Calculations on a Ga dopant on a Si site (next to 4 Ni) in CoNi3Si8 (space group Pmmm, #47) (substituted fraction x = 1/16) with DFT (PBEsol) yield a substitution energy of 0.0 eV.
With r2SCAN meta-GGA, we obtain for a Ti dopant on a Ta site in TaVC2 (space group R-3m, #166) (substituted fraction x = 1/7) a substitution energy of -1.0 eV.
With DFT (PBEsol), we obtain for CuRh2Se4 (space group I41/amd, #141) a lattice constant a of 7.231 Å and a lattice constant c of 10.23 Å.
With DFT (PBE), we obtain for an Al dopant on a Si site (next to 4 Si) in ordered Si0.5Ge0.5 (space group P-6m2, #187) (substituted fraction x = 1/36) (remark: doubtful) a substitution energy of 0.2 eV.
Calculations on a neutral Te self-interstitial in BiSbSeTe2 (space group R3m, #160) (35-atom host supercell, chemical potentials taken from the elemental phases) with vdW-DF-cx (remark: doubtful: it includes the strain energy of another functional's geometry) yield a formation energy of 2.9 eV.
With PBE+D3, we obtain for Sn substituting for In in InP (space group I-4m2) (under -0.5% of biaxial strain in the (001) plane, 1 in 16) (remark: doubtful: it includes the strain energy of another functional's geometry) a substitution energy of 0.9 eV.
Calculations on a nanosheet of SnS with r2SCAN+rVV10 yield an electron affinity of 3.0 eV.
Calculations on a slab model of the (11-20) surface of LiPt (thickness ~8 Å, Ag replacing the outermost Li atoms) with DFT-LDA yield a work function of 4.8 eV.
Calculations on a Ta dopant on a Zr site in cubic ZrC (substituted fraction x = 1/16) with DFT-LDA (remark: doubtful: it includes the strain energy of another functional's geometry) yield a substitution energy of 0.2 eV.
Calculations on a neutral vacant Nb site in TiNbB2 (space group Amm2, #38) (28-atom host supercell, chemical potentials taken from the elemental phases) with DFT (PBEsol) yield a formation energy of 5.3 eV.
Calculations on GaAl5(100) surface (space group C2/m, #12) (film thickness 12.0 Å) with DFT (PBE) (remark: doubtful: it includes the strain energy of another functional's geometry) yield a surface energy of 0.9 J/m².
Calculations on an In dopant on a Zn site in ordered Mg0.5Zn0.5O (space group Pmma, #51) (substituted fraction x = 1/8) with PBE+D3(BJ) yield a substitution energy of 1.4 eV.